Computed values

Formula; Case; Method; Remark; Average inverse relaxation time for phonon-defect scattering at 0.5 THz (mass term only) [ns⁻¹]; Average inverse relaxation time for phonon-defect scattering at 1 THz (mass term only) [ns⁻¹]; Average inverse relaxation time for phonon-defect scattering at 1.5 THz (mass term only) [ns⁻¹]; Average inverse relaxation time for phonon-defect scattering at 2 THz (mass term only) [ns⁻¹]; Average inverse relaxation time for phonon-defect scattering at 3 THz (mass term only) [ns⁻¹]
cubic aluminum antimonide; Si_Al, 1E20 defects/cm3 of charge -1, Si shifted off its lattice site (interstitial-like, adjacent vacancy), phonon scattering by carriers not included; r2SCAN + T-matrix and Boltzmann transport; this method missed its lab check on dopants that give free carriers; 5.6e-06; 0.00011; 0.0012; 0.0063; 0.0071